First-principles data

## silicon carbide (P3m1, No. 156), (101̄0)-plane biaxial strain: +3%
EDIP (force field) results
E(ε) − E(0): 27.26 meV/atom
mean in-plane normal stress in the tension-positive convention: 13.49 GPa